Computed values

reaction MoF* → Mo* + F* on Mo(110) precovered with 10.7 F per nm², cell cross-section 1.12 nm^2 / RPBE//rev-vdW-DF2 (remark: the layer rearranges into a higher form than its reference, and a lower one may exist; the layer has a lower arrangement that the search missed; the saddle has no imaginary mode on a rigid slab) / activation energy (E_a) relative to the adsorbed reactant state 0.71 eV / activation energy of the reverse reaction from the separately adsorbed products 0.44 eV
the reaction CH3CH2CH* → CH3CH2C* + H* on Ru(0001) / optB88-vdW//rev-vdW-DF2 (remark: the same calculation in rev-vdW-DF2 missed its lab check) / activation energy (E_a) relative to the adsorbed reactant state 0.03 eV